Simulation summary

Crystal, Symmetry, Theory, Remark, Formation energy per atom [eV per atom]
C2 Nb1 Ta1 W2, #156, LDA+SOC, doubtful: it includes the strain energy of another functional's geometry, -0.33
Al1 Cu1 Ni1 Zr1, #216, rev-vdW-DF2, -, -0.52
N4 Ta1 V3, #35, optPBE-vdW, doubtful: it includes the strain energy of another functional's geometry, -1.26
Nb2Ru3Co, R-3m, PBEsol, -, -0.08
Au1 Li1 Si2, #187, PBEsol, -, 0.58
C1 Nb1 Ru1 V1, #187, r2SCAN, -, -0.40
Mn1 S1 Te1, #216, TM, doubtful: the cell isn't fully relaxed, -0.55
Zr3RuAl3Sn2, P-62m, r2SCAN, -, -0.56
Ca3Al4Cd2, P-62m, r2SCAN+rVV10, -, -0.27
MgZn2Se3, Cmc21, optB88-vdW, doubtful: it includes the strain energy of another functional's geometry, -0.92
Ga3AlO6, R-3, LDA, doubtful: it includes the strain energy of another functional's geometry, -2.41
Hg1 Lu1 O2 Y1, #107, rev-vdW-DF2, doubtful: it includes the strain energy of another functional's geometry, -2.67